the aqueous equilibrium [CeF(H2O)7]³⁺ + F⁻ ⇌ [CeF2(H2O)7]²⁺
functional: r²SCAN-D4/SMD//B3LYP-D4 with no outer waters
remark: the same calculation in ωB97M-V/SMD missed its lab check; the method's mean absolute error on like measurements is 10.1 log units
decadic logarithm of the complexation constant at 25 °C: 25.2

H interstitial (H_i) near the interface, o-Hf<sub>0.5</sub>Zr<sub>0.5</sub>O<sub>2</sub>(100) on a-Al<sub>2</sub>O<sub>3</sub>, site in a-Al<sub>2</sub>O<sub>3</sub> at 3.6 Å from interface no. 1, bound to 1 O in the +1 state and to 2 Al in the -1 state
functional: HSE06
remark: one site in one model; one charge is only metastable; includes a wider rearrangement of the stack; this method missed its lab check; includes rebonding
vertical level for charge 0 → +1 above the VBM of orthorhombic Hf<sub>0.5</sub>Zr<sub>0.5</sub>O<sub>2</sub>: 0.65 eV
Franck-Condon shift in the final state of the 0 → +1 charge transition: 5.01 eV
total mass-weighted displacement, +1/0: 12.1 amu^½ Å